Simulation summary

## La2Co2NiPtAs4 (C222)
MACE-MPA-0 (machine-learned potential) results
remark: doubtful: the cell and its end members may not have kept one structure
alloy formation enthalpy from the I$\bar{4}$m2 parent compounds LaCoNiAs$_{2}$ and LaCoPtAs$_{2}$: -9.466 meV per atom

## cubic KAg$_{3}$ZrSe$_{4}$ (P$\bar{4}$3m)
HSE06 results
calculated band-gap energy: 2.12 eV

## tetragonal ZrVRu$_{2}$ (P4/mmm)
PBEsol+SOC results
D(E) averaged from about 0.2 eV below to about 0.2 eV above E$_{F}$: 1.182 states/eV per atom
max. atomic spin moment m$_{s}$: 0.664 μ_B
maximum absolute local orbital moment: 0.013 μ_B

## La2Ir (Pnnm)
BEEF-vdW results
volume: 34.0 Å3/atom

## hexagonal Ti$_{2}$Te (P6$_{3}$/mmc)
HSE06 results
D(E) averaged from about 0.2 eV below to about 0.2 eV above E$_{F}$: 0.483 states/eV per atom

## triclinic CaZrSiGeO$_{7}$ (P1)
r2SCAN+D3(BJ)-ATM results
mean clamped-ion dielectric constant: 3.287
direction-averaged n(0): 1.813

## L12 ZnPt3 (Pm-3m)
LDA results
wavenumber of the lowest-lying optical phonon at the Brillouin zone centre (negative if imaginary): 113.2 cm⁻¹

## tetragonal HfZnIn$_{2}$ (P4/mmm)
r²SCAN results
mass per unit volume: 9.971 g/cm^3
mean NN distance: 3.030 Å
lattice parameter a: 4.294 Å
lattice constant c: 4.277 Å
average nearest-neighbor distance at the 12-coordinate Hf site: 3.032 Å

## orthorhombic ordered In$_{0.25}$Al$_{0.75}$P$_{0.25}$As$_{0.75}$ (Pmm2), -1% uniaxial strain along [010]
GFN1-xTB (tight binding) results
E$_{strained}$ − E$_{unstrained}$: 0.423 meV per atom
σ (uniaxial, tension positive): -0.606 GPa

## trigonal Nb$_{2}$W$_{2}$CN$_{3}$ (P3m1)
r²SCAN results
mass per unit volume: 11.95 g/cm^3
mean NN distance: 2.173 Å
lattice parameter a: 2.893 Å
lattice constant c: 11.65 Å
average nearest-neighbor distance at the 6-coordinate W site: 2.145 Å

## beta-Al2TiO5 (Cmcm), -1% uniaxial strain along [001]
vdW-DF3-opt2 results
calculated smallest valence-to-conduction band gap at the same k-point: 3.250 eV

## orthorhombic Mo$_{2}$PtAg (Pmm2)
PBEsol results
ΔH$_{f}$: 0.08 eV atom⁻¹

## tetragonal Ba$_{2}$PtH$_{4}$ (I4/mmm)
BLYP+D3(BJ)-ATM results
ΔH$_{f}$: -0.71 eV atom⁻¹

## NbRe4 (I4/mmm)
PBEsol results
D(E) averaged from about 0.2 eV below to about 0.2 eV above E$_{F}$: 0.888 states/eV per atom
Voigt–Reuss–Hill shear modulus: 132.4 GPa
Hill Young's modulus E$_{H}$: 351.4 GPa
elastic modulus C$_{11}$: 461.2 GPa
elastic modulus C$_{12}$: 277.1 GPa
elastic modulus C$_{13}$: 275.4 GPa

## BaNi3 (R-3m), -2% uniaxial strain along [0001]
HSE06 results
D(E) averaged from about 0.2 eV below to about 0.2 eV above E$_{F}$: 0.552 states/eV per atom
Fermi velocity averaged over the Fermi surface: 4.469 10⁵ m/s
E$_{strained}$ − E$_{unstrained}$: 2.831 meV per atom
σ (uniaxial, tension positive): -2.440 GPa

## tetragonal Zr$_{3}$Au$_{2}$Ga (P4/mmm)
HSE06 results
remark: without LO-TO splitting
ω$_{max}$(Γ): 213 cm⁻¹